DFT results

Crystal & System & Method & Remark & Result \\
\hline
CH$_{3}$Cl* on the N-terminated ε-TaN(10$\bar{1}$1) surface & - & rev-vdW-DF2 & - & minimum adsorbate–surface Cl–Ta distance 2.52 Å; adsorbate C–H bond length 1.09 Å; adsorbate C–Cl bond length 1.87 Å \\
monoclinic Ga$_{2}$O$_{3}$ & missing oxygen atom (v$_{\mathrm{O}}$), O site surrounded by 3 Ga atoms averaging 1.91 Å away, m$_{tot}$(q = +1) = 1 μB, m$_{tot}$(q = 0) = 0 μB, q = 0 not in its ground-state configuration & HISS + one-dimensional multiphonon theory with HSE06 coupling & one charge is never the lowest (negative U); the host also self-traps holes; such values missed their lab check badly, and real capture can be far faster & direct multiphonon-emission cross section for valence-band hole capture at 300 K, q = 0 5.9e-23 cm² \\
an isolated pair of neutral F and Fe atoms & lowest electronic state found, relative to the separate atoms & scalar-relativistic CCSD(T) & not checked against measurements & interaction energy at a separation of 0.9 Å 49.22 eV; interaction energy at a separation of 1 Å 29.10 eV; interaction energy at a separation of 1.1 Å 15.51 eV; interaction energy at a separation of 1.2 Å 6.889 eV; interaction energy at a separation of 1.3 Å 1.716 eV; interaction energy at a separation of 1.4 Å -1.318 eV \\
HfI$_{4}$ on amorphous SiO$_{2}$ with 4.1 Si-CH$_{3}$ groups/nm² & adsorbed without dissociation, 0.69/nm² & rev-vdW-DF2//r2SCAN+rVV10 & not checked against measurements; one small patch, and a learned potential made the glass; at best metastable, as a reacted form is lower in r2SCAN+rVV10 & E$_{ad}$ (negative values indicate attraction to the surface) -0.66 eV \\